Simulation summary

Compound & Case & Method & Remark & Effective coordination number (ECoN) of cation layer 1 from the positive polar face & Effective coordination number (ECoN) of cation layer 2 from the positive polar face & Effective coordination number (ECoN) of cation layer 3 from the positive polar face & Effective coordination number (ECoN) of cation layer 4 from the positive polar face \\
\hline
Pca2_1 HfO$_2$ (001) slab in vacuum (4 cation layers) & polar axis along c, 2 × (O → 2 F) per face per 26 Å² cell, face polarity as cut & r2SCAN+rVV10 & not checked against measurements; the film left that phase as it relaxed, and what it became depends on the search & 6.9 & 6.8 & 6.8 & 6.9 \\